Crystal & Space group & System & Theory & Quadrupole coupling constant C$_{Q}$(²⁷Al) [MHz] & N↑ − N↓ in the atom's Voronoi cell [electrons] \\
\hline
wurtzite AlN & P63mc & Ti on Al's site, charge -1, spin 1, about C3v symmetry, nucleus: Al with 4 N at 1.84 to 1.92 Å, 3.22 Å from the atom with the most spin, mean of 3 alike & PBEsol on HSE06 geometries & -5.01 & 0.018 \\